DFT results

At the GGA-PBEsol level, iron at the copper position (6-fold site) in Cu3Ti3O (space group Fd-3m, #227) (1/12 substitution) shows a ΔE_sub of 0.23 eV.

At the MACE-MPA-0 (machine-learned potential) level, tungsten at the niobium position in Pd9Nb2Y (space group P4/mmm, #123) (1/8 substitution) shows a ΔE_sub of 1.57 eV.